First-principles data

## La$_2$GaAlO$_6$ in R$\bar{3}$, rhombohedral
r2SCAN results
ion-clamped dielectric constant (r²SCAN): 4.48